AgTa in P4/mmm, no. 123 was studied in r2SCAN, where its density equals 13.84 g/cm^3, its mean nearest-neighbour distance equals 2.826 Å, its lattice parameter a equals 2.826 Å, its c equals 4.339 Å and its mean distance d_avg of the 14 nearest atoms from the Ag site equals 3.064 Å.